First-principles data

HSE06-D3(BJ)//r²SCAN+rVV10 predicts that the etch step (*Si)SiCl3 + Cl2(g) → *SiCl + SiCl4(g) (Cl2 breaking the last Si-Si back bond) on Si(111), with one H on each top Si atom (1.15 nm² cell) (remark: not checked against measurements) has an adsorption energy of the reactant in the initial state, negative when bound of -0.29 eV, a reaction energy at infinite separation of both reactants and products of -2.99 eV, an energy of the adsorbed product state with respect to the separated reactants of -3.24 eV and an energy change on desorption of the gaseous product of 0.26 eV.

rev-vdW-DF2//r²SCAN+rVV10 predicts that the ligand transfer F* + AlCl(CH3)2 → Cl* + AlF(CH3)2, which hands Cl to a top Al atom (originally bonded to 3 O and 3 F; already with 2 Cl in place of as many F) on α-Al2O3(0001) slab with a fluorinated surface holding 15.3 F per nm² (1.37 nm² cell) (remark: not checked against measurements) has an adsorption energy of the reactant in the initial state, negative when bound of -0.36 eV.

HSE06-D3(BJ)//r²SCAN+rVV10 gives the reaction SiH4(g) → SiH3* + H* (dissociative adsorption; SiH3 goes to the C atom and H to the Si atom) at the two atoms of one dimer (bare Si and bare C) on clean Si(001)-(2×1) (2.36 nm² cell) (remark: not checked against measurements) a ΔE_ads before reaction (negative if bound) of -0.43 eV and a reaction energy relative to the separated reactants of -2.41 eV.

HSE06-D3(BJ)//r²SCAN+rVV10 gives the reaction Si2H6(g) → SiH3* + SiH3* (dissociative adsorption) at the two atoms of one dimer (bare Si and bare Si) on H-passivated Si(001)-2×1, except at the reaction site, with a single Ge atom in the closest non-bonded top-layer site of the same type (2.36 nm² cell) (remark: not checked against measurements) a ΔE_ads before reaction (negative if bound) of -0.59 eV and a reaction energy relative to the separated reactants of -2.88 eV.

RPBE//r²SCAN+rVV10 predicts that the etch step (*O)3HfF + H2O(g) → (*O)2HfF(OH)···*OH (H2O adding across the Hf-O back bond; Hf in place of the reacting Si atom) on single-silanol-terminated (101) surface of α-cristobalite SiO2 with a hydroxyl density of 4.9 nm⁻² (1.63 nm² cell) (remark: not checked against measurements) has an energy of adsorption before reaction (negative = favourable) of -0.52 eV, a reaction energy from separated reactants to product of 0.18 eV and a relative energy of the product at the best site found (separated reactants as zero) of -0.17 eV.

rev-vdW-DF2//r²SCAN+rVV10 gives the reaction SiH2Cl2(g) → SiH2Cl* + Cl* (dissociative adsorption) at the two atoms of one dimer (bare Si and bare Si) on H-passivated Si(001)-2×1, except at the reaction site, with a single P atom in the closest non-bonded top-layer site of the same type (no H on P, 2.36 nm² cell) (remark: not checked against measurements) a ΔE_ads before reaction (negative if bound) of -0.41 eV and a reaction energy relative to the separated reactants of -2.25 eV.

rev-vdW-DF2//r²SCAN+rVV10 predicts that the reaction N-H* + Si(nPr)Cl3 → N-Si(nPr)Cl2* + HCl (first ligand exchange) on β-Si3N4(0001) with 6.0 NH2 and 6.0 NH per nm² (1.50 nm² cell) (remark: not checked against measurements) has a ΔE_ads before reaction (negative if bound) of -0.47 eV and a ΔE_rxn from the separated reactants to the separated products, at the most favourable site found of -0.18 eV.

rev-vdW-DF2//r²SCAN+rVV10 gives the reaction SiH2Cl2(g) → SiHCl2* + H* (dissociative adsorption) at the two atoms of one dimer (bare Si and bare Si) on clean Si(001)-2×1 with a single As atom at the nearest non-bonded equivalent surface site (2.36 nm² cell) (remark: not checked against measurements) a ΔE_ads before reaction (negative if bound) of -0.35 eV and a reaction energy relative to the separated reactants of -2.22 eV.

ωB97M-V//r²SCAN+rVV10 gives the reaction In(CH3)3(g) → In(CH3)2* + CH3* (dissociative adsorption; In(CH3)2 goes to the N atom and CH3 to the Al atom) at two bonded surface atoms (bare Al and bare N) on bare AlN(11-20) (1.07 nm² cell) (remark: not checked against measurements) a ΔE_ads before reaction (negative if bound) of -2.28 eV.

RPBE//r²SCAN+rVV10 predicts that the reaction MoO2Cl2 → MoO2Cl* + Cl* (dissociative adsorption) on bare (-111) surface of monoclinic HfO2 (1.31 nm² cell) (remark: not checked against measurements) has a ΔE_ads before reaction (negative if bound) of -0.75 eV, a reaction energy relative to the separated reactants of -0.85 eV and an energy change from the separated reactants to the product, at the best site located of -0.84 eV.